RPBE run on C impurity on an interstitial site at the 35.4° Σ27 (1 -4 1)/(-11 -4 5) asymmetric boundary in bcc Mo, stability rank 43 (of 67 sites, from the most stable down) by ML interatomic potential, 0.79 solute atoms per nm² of area (remark: not checked against measurements) finished: impurity segregation energy from the most stable site in the molybdenum bulk (negative if the impurity is bound) = -0.61 eV